In3Al2As5 [R3m], (11-20) surface, 6.3 Å film
functional: HSE03
ionization energy: 5.42 eV

SnS<sub>2</sub>, 2D sheet
functional: DFT (PBE)
ionization energy: 6.82 eV